Computed values

* Al2As4Ga3Sb (space group No. 8): LAK calculated energy band gap 1.5 eV
* Fe3Mn2Pt3 (space group No. 160), at 6 GPa: r2SCAN calculated energy band gap 0.0 eV
* Ca2CrO4 (space group No. 139), +1.5% shear strain between [110] and [001]: LDA calculated energy band gap 0.0 eV
* Se2Sn (space group No. 227), on the lattice of SnS2: HSE06 calculated energy band gap 0.5 eV [experiment: unstrained Se2Sn (P-3m1): band gap 1.03 eV]
* InPd5 (space group No. 65), +3.6% shear strain between [010] and [100]: HSE06 calculated energy band gap 0.0 eV
* F6FeGaRb (space group No. 149), +1.2% shear strain between [0001] and [1-100]: PBE0 (remark: doubtful: the cells may differ in a second way, such as a distortion that only some of them made, so their differences needn't come from the stated change) calculated energy band gap 4.3 eV
* OSn5Te4 (space group No. 166): HSE06 calculated energy band gap 0.0 eV
* Br2Cd, ultrathin sheet: GLLB-SC calculated energy band gap 5.5 eV
* rutile WO2 (space group P42/mnm): r2SCAN+rVV10 calculated energy band gap 0.0 eV
* AlGa6Mg (space group No. 123), at 7.5 GPa: PBEsol calculated energy band gap 0.0 eV
* HfN2W3 (space group No. 99): optB86b-vdW calculated energy band gap 0.0 eV
* Br4GeLa4Si (space group No. 10), +1.2% shear strain between [100] and [010]: HSE06+D3 calculated energy band gap 0.7 eV
* CFeSi (space group No. 12), no spin: TM calculated energy band gap 0.0 eV
* CdCu2Se3SnTe (space group No. 39): HSE06 calculated energy band gap 0.5 eV
* C3H3N7O3 (space group No. 2), +0.8% biaxial strain in the (100) plane: CAM-B3LYP calculated energy band gap 7.5 eV
* Ca2GaN2Tl (space group No. 99): HSE06 calculated energy band gap 0.0 eV
* CuMoO4 (space group No. 65): HSE06 (remark: doubtful) calculated energy band gap 1.4 eV
* FeGaMo (space group No. 44), spins 120° spiral: optB86b-vdW calculated energy band gap 0.0 eV
* C5GeSi4 (space group No. 156): HSE06 calculated energy band gap 2.5 eV
* L12 InPt3, +1.6% uniaxial strain along [110], other dimensions held: HSE06 calculated energy band gap 0.0 eV [experiment: unstrained InPt3 (Cu3Au type, Pm-3m): band gap 0 eV (a metal, no gap)]
* O8VW3 (space group No. 71), -3.6% uniaxial strain along [001]: HSE06 calculated energy band gap 0.0 eV
* Co3Nb2Pt (space group No. 166): r2SCAN calculated energy band gap 0.0 eV
* Al3GaN2Sb2 (space group No. 6): rev-vdW-DF2 calculated energy band gap 0.0 eV
* Nb3TiC2Ge2 (space group P3m1): HSE06 calculated energy band gap 0.0 eV
* Cu2HgS2Te2Zr (space group No. 5), -1.5% uniaxial strain along [001]: HSE06 calculated energy band gap 1.0 eV
* NbO2PSr (space group No. 123): LAK calculated energy band gap 0.0 eV
* HfNbS6Sn (space group No. 149): HSE06+D3(BJ) calculated energy band gap 0.0 eV
* CaCu2O3 (space group Pmmn): LAK calculated energy band gap 0.0 eV
* GeTaV (space group No. 139): PBEsol calculated energy band gap 0.0 eV
* B2CoFe2 (space group No. 127): HISS calculated energy band gap 0.0 eV
* CCoFe2Lu (space group No. 123): HSE06 calculated energy band gap 0.0 eV
* CoSiZr (space group No. 62), +1.5% biaxial strain in the (100) plane: HSE06 calculated energy band gap 0.0 eV